Within r2SCAN + harmonic transition-state theory, a threefold-coordinated Si atom (O_3≡Si•) near the interface of SiO2 on Si(001) (model 4) (3.8 Å into the amorphous SiO2 from interface 1, total charge +1, reaction: Si-H + H on an anion → bare Si + H2) (remark: one path at one site in one model; the bonds that change differ from those named; the reactants have a lower arrangement; only H's modes are counted; no tunnelling; the same calculation in HSE06 missed its lab check) is found to have a H/D KIE for the forward step at 125 °C of 3.3 and a H/D KIE for the forward step at 400 °C of 2.2.
a trivalent carbon defect bonded to three silicon atoms near the interface of SiO2 on the polar faces of 4H-SiC (0.8 Å into the 4H-SiC from interface 2, the C face, (000-1), of 4H-SiC against SiO2, total charge +1, reaction: among the atoms of C-H + H in a bond of the channel, a step that breaks C-H and Si-H and forms C-H and C-Si) was studied in r2SCAN + harmonic transition-state theory (remark: one path at one site in one model; a more direct path may be much lower; only H's modes are counted; no tunnelling; the same calculation in HSE06 missed its lab check), where its H/D KIE for the forward step at 125 °C equals 2.8 and its H/D KIE for the forward step at 400 °C equals 2.0.